Computed values

Pd3Au/Pd(111) at +1.5% strain, 120 °C
functional: RPBE
d-band center: -1.64 eV
minimum site-exchange energy with the second layer: 0.34 eV

platinum on the (0001) face of ruthenium at 200 °C
functional: VASP (RPBE)
d-band center: -2.45 eV
minimum site-exchange energy with the second layer: 0.61 eV
ν(C–O) of atop CO: 2078 cm⁻¹
T_des: 318 K

Pd3Au-coated ruthenium (0001) at 120 °C under a strain of +1.5%
functional: our DFT code (PBE)
d-band center: -2.25 eV
minimum site-exchange energy with the second layer: 1.46 eV
adsorption energy per adsorbed CO: -1.39 eV
ν(C–O) of atop CO: 2061 cm⁻¹
CO* coverage: 0.49 ML

−1% strained Rh/Ru/Ir(111) at 50 °C
functional: RPBE
d-band center: -1.83 eV
minimum site-exchange energy with the second layer: 0.43 eV
adsorption energy per adsorbed CO: -1.46 eV

Pd3Ag on Pd(111) with an interlayer of Ag (T = 0 °C, strain = −2%)
functional: RPBE
d-band center: -1.78 eV
minimum site-exchange energy with the second layer: -0.12 eV
adsorption energy per adsorbed CO: -1.33 eV

Rh3Sn-coated rhenium (0001) at 180 °C under a strain of +1.5%
functional: our DFT code (PBE)
d-band center: -1.87 eV
minimum site-exchange energy with the second layer: 1.05 eV
adsorption energy per adsorbed CO: -1.56 eV
M–CO stretching frequency of atop CO: 443 cm⁻¹

slab of platinum on rhodium on ruthenium (0001) subjected to −1.3 percent strain
functional: VASP (RPBE)
d-band center: -2.33 eV
minimum site-exchange energy with the second layer: 0.39 eV
height of OH above the scaling line: 0.27 eV
ORR overpotential: 0.454 V
η_HER: 0.09 V

Au3Pd/Ir(111) at +1% strain, 150 °C
functional: our DFT code (PBE)
d-band center: -3.61 eV
minimum site-exchange energy with the second layer: 0.84 eV
adsorption energy per adsorbed CO: -1.07 eV
M–CO stretching frequency of atop CO: 414 cm⁻¹
CO* coverage: 0.22 ML

Pt3Ag-coated iridium (111) at 150 °C under a strain of +2%
functional: our DFT code (PBE)
d-band center: -2.49 eV
minimum site-exchange energy with the second layer: 0.89 eV
M–CO stretching frequency of atop CO: 484 cm⁻¹
T_des: 435 K
CO* coverage: 0.50 ML

Ni3Ag/Ru(0001), 0 °C
functional: our DFT code (PBE)
d-band center: -1.25 eV
minimum site-exchange energy with the second layer: 0.94 eV
adsorption energy per adsorbed CO: -1.83 eV
ν(C–O) of atop CO: 2015 cm⁻¹

Pd(111)-supported Pd3Au with an interlayer of Ag (50 °C)
functional: VASP (RPBE)
d-band center: -1.37 eV
minimum site-exchange energy with the second layer: 0.06 eV
adsorption energy per adsorbed CO: -1.50 eV
CO* coverage: 0.31 ML

slab of platinum on cobalt on iridium (111) subjected to +1 percent strain
functional: our DFT code (PBE)
d-band center: -2.52 eV
minimum site-exchange energy with the second layer: 0.86 eV
height of OH above the scaling line: 0.34 eV
ORR overpotential: 0.417 V
η_HER: 0.05 V